{"formula": "bare (1-102) surface of α-Al₂O₃", "case": "ordered monolayer of the phosphonic acid C6H7O3P (R-PO(OH)2 → RPO3H* + H*, R = phenyl, H* on a surface anion), molecular coverage 2.74 nm⁻², 2 per periodic cell", "xc": "rev-vdW-DF2", "remark": "not checked against measurements; protons moved, so the layer isn't quite the equation's product", "energy of reaction per attached molecule starting from the unfunctionalised substrate and the gas (negative if downhill) [eV]": -4.32, "area-normalized reaction energy with respect to the uncoated substrate and the vapor (negative values favorable) [eV/nm²]": -11.8}
{"formula": "clean (100) facet of TiN", "case": "ordered monolayer of the thiol C11H22S (R-SH → RS* + ½ H2, R = undec-10-enyl), molecular coverage 4.48 nm⁻², 2 per periodic cell", "xc": "r2SCAN+rVV10 on rev-vdW-DF2 geometries", "remark": "not checked against measurements", "energy of reaction per attached molecule starting from the unfunctionalised substrate and the gas (negative if downhill) [eV]": -2.15, "WF of the uncoated surface [eV]": 2.78}